First-principles data

Gd3NbO7 (space group Cmcm) by r²SCAN+rVV10 (remark: the magnetic order is undecided) -> net magnetic moment 0.00 μB per atom
LiCuIn2Te4 (space group I-4, no. 82) by r²SCAN+rVV10 -> density 5.40 g/cm³, energy above competing phases 6 meV/atom, cohesive energy 3.15 eV/atom
Gd3YO6 (space group R-3, no. 148) by r²SCAN+rVV10 -> bulk modulus 146 GPa
ZnHfN2 (space group P3m1, no. 156), pair: Hf Zn by a learned potential, in random cells that it relaxed and DFT didn't -> ordering energy by a learned potential, in cells that it relaxed and DFT didn't 207 meV per atom
Ti5Si4 (space group P41212), dilute Mn solute by DFT (r2SCAN) -> heat of solution of Mn -0.16 eV, heat of solution of Mn at saturation 0.25 eV, change of volume by one atom of Mn -4.7 Å³
Y2Ru2Si2C (space group C2/m, no. 12) by DFT (r2SCAN) -> formation energy -0.85 eV per atom
BiIn17Mo3O36 (space group P1, no. 1) by hybrid DFT (HSE06) -> formation energy -1.62 eV per atom
Tl24Zn7GeCl40 (space group I-4m2, no. 119) by HSEsol -> formation energy -1.11 eV per atom